When an O atom (bonded to 2 Ga and 2 Zn at 1.87 to 2.07 Å) in amorphous In-Ga-Zn oxide (In:Ga:Zn = 1:1:2) (defect-free, quenched sample 6) is calculated with HSE06 on r²SCAN geometries (remark: such values missed their lab check; a learned potential made the glass), the ¹⁷O QCC (C_Q) is -3.63 MHz.
We ran transition-state theory on rev-vdW-DF2//r²SCAN+rVV10 on MoOCl4 adsorbed on a full inhibitor layer of butanal (bound by butanal → C4H7O* + ½ H2; 4.0 per nm²) on bare W(110) (1.48 nm² cell) (remark: not checked against measurements; it binds more strongly between the inhibitors; rates may be too high at low temperature; the adsorbed precursor is ionized, so this holds only at about one per cell; with estimated vibrations) and found that its activation energy of non-dissociative desorption at 400 °C (Arrhenius) is 0.92 eV, its log10 of the molecular desorption rate constant in s⁻¹ at 250 °C is 7.7, its log10 of the molecular desorption rate constant in s⁻¹ at 400 °C is 9.7 and its log10 of the molecular desorption rate constant in s⁻¹ at 550 °C is 10.9.
When Si solute at the (20-21)[1-210] STGB in hcp Ru (substitutional (Ru replaced), solute loading 4.18 atoms per nm²) is calculated with r²SCAN, the d_min(Si-Ru) is 2.36 Å, the shortest Si–Si interatomic distance is 2.70 Å, the Bader partial charge on the Si solute is 0.58 e and the normal expansion relative to the clean grain boundary is -0.09 Å.
We ran rev-vdW-DF2 on Ir(111) with adsorbed HCHO (remark: this method missed its lab check; some starts fell apart, so it may be short-lived) and found that its adsorption energy E_ads (negative = bound) is -1.08 eV and its formation energy referenced to gas-phase CH4, H2O and H2 is 1.26 eV.
We ran r²SCAN on a N–Zn defect pair (N(O)–Zn(i)) in wurtzite ZnO [P63mc] (charge state +1) and found that its QTAIM charge of a single Zn atom 1.0 Å away from the defect centre is 1.16 e, its QTAIM charge of a single Zn atom 1.9 Å away from the defect centre is 1.15 e, its QTAIM charge of a single Zn atom 2.0 Å away from the defect centre is 1.20 e, its average net Bader charge of 3 oxygen atoms at a distance of 2.5 Å from the defect centre is -1.28 e, its QTAIM charge of a single Zn atom 2.6 Å away from the defect centre is 1.23 e and its QTAIM charge of a single O atom 2.8 Å away from the defect centre is -1.27 e.
When an H atom (neighbours In at 2.27 Å (which has 4 O), In at 2.35 Å (6 O); nearest O at 2.10 and 2.27 Å) with the most spin in its sphere at interstitial H (charge 0; as H on metal; nearest metals In at 2.3 Å, Ga at 2.3 Å, In at 2.4 Å, Ga at 2.4 Å and Ga at 2.9 Å) in amorphous multicomponent oxide with In, Ga and Zn cations in a mole ratio of 2:2:1 is calculated with HSE06 on r²SCAN geometries (remark: a learned potential made the glass; this form is never the stable one in HSE06), the s-like net spin within the atom's PAW radius is 0.309 electrons.
When tetragonal Ru2LaSi2 [I4/mmm] (geometry optimized at the r²SCAN level) is calculated with r²SCAN with spin–orbit coupling, the ballistic conductance per unit area across the (001) plane is 0.608 ×10¹⁵ S/m², the ballistic conductance per unit area across the (100) plane is 0.345 ×10¹⁵ S/m², the ballistic conductance per unit area across the (110) plane is 0.361 ×10¹⁵ S/m², the ballistic conductance per unit area across the (101) plane is 0.398 ×10¹⁵ S/m² and the ballistic conductance per unit area across the (111) plane is 0.366 ×10¹⁵ S/m².
When cleavage through a sheet of In on Si sites in the (111) plane of Si [Fd-3m] (1.95 In per nm² or 1 per 4 primitive cells of the plane, neutral cell, cut between atomic planes 2.36 Å apart) is calculated with r²SCAN (remark: not checked against measurements), the change in work of separation per In solute atom vs. the undoped crystal, without surface relaxation is -0.56 eV, the critical cleavage stress σ_c for rigid separation is 20.8 GPa and the relative change in maximum cleavage stress compared with the pristine crystal is -6.5 %.
When Lu-doped wurtzite AlN with Lu on 33.3% of cation sites ((0001) film, in-plane biaxial strain +2%, a single quasi-random Al32Lu16N48 configuration) is calculated with r²SCAN (remark: the same calculation in r2SCAN+rVV10 missed its lab check), the kt² is 22.4 %.
We ran r²SCAN on an O atom (bonded to 4 In; 3.33 Å from the defect) at an O vacancy (charge +2; the missing O was bonded to 3 In; nearest metals In at 2.1 Å, In at 2.3 Å, In at 2.5 Å, In at 2.9 Å and In at 3.4 Å) in amorphous In-Ga-Zn oxide (In:Ga:Zn = 10:1:1) (remark: such values missed their lab check; a learned potential made the glass) and found that its ¹⁷O QCC (C_Q) is 3.23 MHz and its η (EFG) is 0.70.
We ran transition-state theory on HSE06-D3(BJ)//r²SCAN+rVV10 on the reaction O-H* + B2H6 → O-BH2* + BH3* + H2 (with further changes of bonds) on SiOCH model surface of methylated a-SiO2 (2.8 Si-CH3/nm², 1.4 OH/nm²) (10 Pa gas pressure, 1.45 nm² cell) (remark: r2SCAN+rVV10 missed its lab check on sticking probabilities; one patch of a glass that a learned potential made; other bonds change too; the slab may have a lower form) and found that its Arrhenius activation energy E_a with the adsorbed state as initial state, T = 250 °C is 1.15 eV, its log10 of the first-order rate constant for reaction of the adsorbed species, in s⁻¹, at 250 °C is 0.6, its log10 of the reverse rate constant in s⁻¹ at 250 °C is 4.0 and its decadic logarithm of the reaction probability per incident molecule at 250 °C is -10.7.
When the (100) surface of Rh2Si [Pnma] (outer planes as cut: Si/Rh/Rh/Rh at depths of 0.0/0.3/1.1/1.3 Å, axes: 5.5 × 3.9 × 7.4 Å) is calculated with optB88-vdW//rev-vdW-DF2 (remark: not checked against measurements), the specific surface energy is 2.4 J m-2.